First-principles data

1. clean (10-10) surface of GaN, S atom (in F3S; bonded to 3 F, and to N of the surface) of reacted SF6 (split into F3S (on N), F (on N) and 2 × F (on Ga)), surface concentration Γ = 1.01 nm⁻²: r²SCAN+rVV10 (remark: other products may be lower) min. S-F bond distance 1.56 Å, d_max(S–F) 1.67 Å, interatomic distance of the S-N bond (adsorbate to substrate) 1.84 Å, height relative to the topmost heavy atom of the surface before adsorption 1.9 Å